substitutional Ga on an Al site near the amorphous Al$_{2}$O$_{3}$/amorphous InGa$_{3}$Zn$_{2}$O$_{8}$ interface, 0.2 Å from interface 1 in a-InGa$_{3}$Zn$_{2}$O$_{8}$, coordinated by 5 O; HSE (remark: one site in one model; shallow levels aren't counted); most stable charge state over the full E$_{F}$ range of the a-InGa$_{3}$Zn$_{2}$O$_{8}$ bandgap 0.00 e